formula, symmetry, system, functional, surface formation energy [J/m^2]
LaB5C, P4mm, "(110) surface, 5.9 Å film", PET-MAD-S 1.6 (machine-learned potential), 2.28